Zr2CoNiSb2 (I-42d, no. 122) / PBEsol / formation energy: -0.74 eV/atom
Zr2TiNi4Ge4 (Immm, no. 71) / r2SCAN / formation energy: -0.70 eV/atom
YbAgBi (P6_3mc, no. 186) / HSE06 (remark: doubtful: it includes the strain energy of another functional's geometry) / formation energy: -0.63 eV/atom
ZrSnSe4 (C2/m, no. 12) / r2SCAN+D3(BJ) / formation energy: -0.95 eV/atom
Ir2Ni (Immm, no. 71) / HSE06 (remark: doubtful: it includes the strain energy of another functional's geometry) / formation energy: 0.06 eV/atom
Gd3Pd3CdSn2 (Amm2, no. 38) / r2SCAN (remark: doubtful: it includes the strain energy of another functional's geometry) / formation energy: -0.84 eV/atom
TiTaFeCo (F-43m, no. 216) / LDA (remark: doubtful: it includes the strain energy of another functional's geometry) / formation energy: -0.29 eV/atom
B6AlInSb6As2 (Fmm2) / optPBE-vdW / formation energy: 0.32 eV/atom
CaHSBr (P6_3mc, no. 186) / LDA (remark: doubtful: it includes the strain energy of another functional's geometry) / formation energy: -1.51 eV/atom
ZnGaSnSb3 (Imm2, no. 44) / HSE06 (remark: doubtful: it includes the strain energy of another functional's geometry) / formation energy: -0.13 eV/atom
AuAgCuIn (P3m1, no. 156) / SOGGA (remark: doubtful: it includes the strain energy of another functional's geometry) / formation energy: 0.08 eV/atom
Cd6SSe5 (Cmmm) / PET-MAD-S 1.6 (machine-learned potential) / formation energy: -0.67 eV/atom